SrCrCl4 (I4/mcm, #140)
functional: r²SCAN+U
formation energy from the elements: -2.07 eV per atom

double perovskite Ca2TiSiO6
functional: r²SCANh
magnetic moment: 0.00 μB per atom